Computed values

crystal, space group, theory, remark, mixing enthalpy with respect to Amm2 Pb₂Ti₂O₅S and Amm2 Ca₂Ti₂O₅S [meV/atom]
CaPbTi2O5S, Amm2, PBE+U, doubtful: the cell and its end members may not have kept one structure, 16.26